DFT results

PBEsol on HSE06 geometries predicts that chromium replacing hafnium (CrHf) in monoclinic HfO2 (P21/c, no. 14) (charge +2, spin 1, about C1 symmetry, nucleus: Hf with 7 O at 2.03 to 2.24 Å, 3.08 Å from the atom with the most spin) (remark: hardly checked against measurements for such a metal; a lower, rearranged state exists; not a gapped ground state in this method; the isotropic part lacks core polarization) has an isotropic ¹⁷⁷Hf hyperfine coupling a of 22.1 MHz and an axial ¹⁷⁷Hf hyperfine coupling b (A∥ = a + 2b) of 1.36 MHz.
r2SCAN on HSE06 geometries predicts that Al on Hf's site next to a vacancy of O in HfZrO4 (Pc) (polar orthorhombic phase, Hf and Zr in alternate (001) planes, charge +2, spin 1/2, on the O site with 2 Hf and 2 Zr at a mean 2.19 Å, about C1 symmetry, nucleus: Hf with 7 O at 2.04 to 2.50 Å, 2.5 Å from the atom with the most spin) (remark: the isotropic part lacks core polarization) has an isotropic ¹⁷⁷Hf hyperfine coupling a of -8.82 MHz and an axial ¹⁷⁷Hf hyperfine coupling b (A∥ = a + 2b) of 0.29 MHz.
HSE06 gives a silicon-on-hafnium antisite (SiHf) in hafnon (HfSiO4) (charge +1, spin 1/2, about C1 symmetry, nucleus: Hf with 8 O at 2.06 to 2.52 Å, 2.15 Å from the atom with the most spin) (remark: a lower, rearranged state exists; the isotropic part lacks core polarization) an isotropic ¹⁷⁷Hf hyperfine coupling a of -15.8 MHz and an axial ¹⁷⁷Hf hyperfine coupling b (A∥ = a + 2b) of 0.30 MHz.
PBEsol on HSE06 geometries predicts that Hf on In's site next to a vacancy of Zn in InGaZnO4 (P2/m) (Ga and Zn ordered in rows, charge 0, spin 1/2, on the In site with 6 O at a mean 2.19 Å, about C1 symmetry, nucleus: Hf with 7 O at 2.00 to 2.44 Å, part of the defect, 4.31 Å from the atom with the most spin) (remark: this charge is never the stable one; the isotropic part lacks core polarization) has an isotropic ¹⁷⁷Hf hyperfine coupling a of -2.22 MHz and an axial ¹⁷⁷Hf hyperfine coupling b (A∥ = a + 2b) of 0.18 MHz.
DD-PBE0 on HSE06 geometries gives a hafnium–oxygen defect pair (Hf_{Si}–O_{i}) in alpha-quartz SiO2 (P3221, no. 154) (charge -1, spin 1/2, about C1 symmetry, nucleus: Hf with 5 O at 1.94 to 2.05 Å, part of the defect, 2.04 Å from the atom with the most spin) (remark: the isotropic part lacks core polarization) an isotropic ¹⁷⁷Hf hyperfine coupling a of -48.0 MHz and an axial ¹⁷⁷Hf hyperfine coupling b (A∥ = a + 2b) of 0.81 MHz.